Computed values

crystal  space group  system  theory  result
Mg₂SnGeP₄  I4̄  -  r2SCAN+rVV10  crystal density 3.24 g/cm³; energy above the lowest-energy combination of other phases 11 meV atom⁻¹; E_coh 3.56 eV atom⁻¹
Sc₄IrIn₃ intermetallic  P4/mmm  -  r2SCAN  intermediate principal plasma energy normalized to the largest 1; fraction of incident solar radiation absorbed by a flat surface 47 %; visible light transmission (VLT) at 10 nm film thickness 26 %; plasmonic figure of merit −ε′/ε″ at 532 nm 0.00; reflectance at 532 nm 49 %; reflectance contrast between polarisations at 532 nm 7 points
BaCo₂(AsO₄)₂ (BCAO)  R3̄  -  r2SCAN+U  enthalpy of formation -1.86 eV atom⁻¹
Nb₈Fe intermetallic  Fmmm  (133) surface plane  r2SCAN+rVV10  WF 4.58 eV
hexagonal zinc indium sulfide  P3m1  -  r2SCAN+rVV10  enthalpy of formation -0.76 eV atom⁻¹
CdIn₂Pb₃ intermetallic  Cmmm  -  Meep, on r2SCAN  WGP extinction ratio at 248 nm 14.3 dB; transmittance of the wire-grid polariser at a wavelength of 248 nm 49 %
Mg6Pt  Cmcm  -  r2SCAN  crystal density 3.98 g/cm³; energy above the lowest-energy combination of other phases 7 meV atom⁻¹; E_coh 2.63 eV atom⁻¹; density of states at the Fermi level 0.34 per eV per atom
Mg₄In₃ intermetallic  Immm  (017) surface plane  r2SCAN  specific surface energy 0.53 J m-2
Pr2Pd4P3  I-4m2  -  r2SCAN  B_0 132 GPa
InGeTe₃  P3̄1m  -  r2SCAN  electronic part of the relative permittivity (ε_el) 11.80
Cd₂ZnTe₃ (cadmium zinc telluride)  Cc  temperature: 600, bands: hse06, carriers: holes, doping: 19  strained cells' levels (r2SCAN, without spin-orbit coupling)  valence-band deformation potential 2.1 eV
CdGaSbTe  Pca2₁  -  r2SCAN+rVV10  enthalpy of formation -0.33 eV atom⁻¹
Mg₂ZnSeS₂  Cmc2₁  -  AMSET without the carriers' screening of phonons (r2SCAN's bands fitted to HSE06's, with spin-orbit coupling)  relative contribution of polar optical phonons to hole scattering in the pure crystal at 900 K 93 %; p-type power factor anisotropy at 900 K (AMSET, best-axis peak over worst-axis value at the same doping) 3.1; (S²σ)_max for hole doping along the highest-PF axis (AMSET, T = 900 K) 8.4 μW/(cm K²); σ (p = 10¹⁹ cm⁻³, 900 K, AMSET) 2 S/cm; AMSET-calculated mobility at 900 K for a hole concentration of 10¹⁹ cm⁻³ 1 cm2/V·s
BaBi₃Fe₃TiO₁₂  R3  (101̄1) surface plane  r2SCAN+U  specific surface energy 1.00 J m-2
Ba₃Fe₂O₆ (barium iron oxide)  I4/mmm  (001) surface plane  r2SCAN  valence band maximum below the vacuum level 3.28 eV
La₂GaTe (lanthanum gallium telluride)  Cmcm  -  r2SCAN+rVV10  shear elastic modulus 31 GPa; tensile modulus 79 GPa